Simulation summary

[DFT (PBE)] orthorhombic NbMoV2O8 (Pmmm): E_f = -2.28 eV per atom